compound, symmetry, case, theory, result, lab value
Sn₂PtS₃Se₃, No. 156, uniaxial strain ε = -2.4% along [0001], r²SCAN+D3(BJ), lattice constant a 3.711 Å; lattice constant c 17.02 Å; density 6.261 g/cm³; mean distance to the nearest neighbour 2.562 Å; shortest distance from S to its first shell of neighbours 2.437 Å; longest distance from S to its first shell of neighbours 2.586 Å, -
AuCoS₂ (gold cobalt sulfide), No. 194, -, r2SCAN meta-GGA, lattice constant a 3.356 Å; lattice constant c 13.81 Å; density 7.886 g/cm³; mean distance to the nearest neighbour 2.264 Å, -
gallium antimonide (GaSb), No. 12, -, r2SCAN meta-GGA, lattice constant a 7.525 Å; lattice constant b 4.344 Å; lattice constant c 7.545 Å; density 5.468 g/cm³; mean distance to the nearest neighbour 2.565 Å; mean distance from Sb to its 4 nearest neighbours 2.709 Å, "GaSb (sphalerite, F-43m): density = 5.619 g/cm³"
FeCo₄Ni intermetallic, No. 156, -, r2SCAN meta-GGA, lattice constant a 2.474 Å; lattice constant c 12.32 Å; density 8.904 g/cm³; mean distance to the nearest neighbour 2.467 Å, -